Computed values

Compound & System & Method & Remark & TS Rh···F distance (bond cleavage) [Å] & Imaginary frequency of the transition state (magnitude, rigid slab) [cm⁻¹] & net Bader charge on the adsorbate in the activated complex [e] & ZPE(TS) − ZPE(reactant state) [eV] \\
\hline
RhCl(PF3)2(ads) → RhCl(PF3)(ads) + PF3(ads) on O-covered Rh(111), initial O coverage 10.2 atoms nm⁻² & surface cell area 1.57 nm² & rev-vdW-DF2 & the barrier may be too high, as the path starts above the reactants' lowest state & 2.85 & 39 & 0.37 & -0.02 \\